Calculated properties

formula; system; method; result
polar orthorhombic (Pca21) ZrO2 with Ti on 12.5% of the cation sites; on a (111) polar-phase template at 0% epitaxial strain, in its own energetically favored orientation, one Zr28Ti4O64 quasirandom configuration; r2SCAN+rVV10; "average QTAIM atomic charge of Ti 2.36 e; average QTAIM atomic charge of Zr 2.69 e; average QTAIM atomic charge of O -1.32 e"
polar orthorhombic (Pca21) Hf0.5Zr0.5O2 with Ti on 12.5% of the cation sites; on a (111) polar-phase template at -2% epitaxial strain, in its own energetically favored orientation, one Hf14Zr14Ti4O64 quasirandom configuration; r2SCAN+rVV10; "average QTAIM atomic charge of Ti 2.36 e; average QTAIM atomic charge of Hf 2.72 e; average QTAIM atomic charge of Zr 2.69 e; average QTAIM atomic charge of O -1.33 e"